| crystal | case | method | remark | EB(Zn 2p3/2) (adsorbate-free surface E_vac = 0, calibrated to one experimental line) [eV] |
|---|---|---|---|---|
| fluorinated wurtzite ZnO(10-10) with 11.9 F per nm² | surface Zn atom (bonded to O and 2 F, and to O of the adsorbate; 0.3 Å below the adsorbate-free surface's top heavy atom) beside intact adsorbed acetylacetone (enol), coverage 0.75 per nm² | PBEsol ΔSCF on r²SCAN+rVV10 geometries | its lab check passed, but had no case like this; the surface is metastable, as it has a lower form; its calibration, in a metal, may not carry over; at best metastable, as a reacted form is lower; a bond of the surface opens | 1028.27 |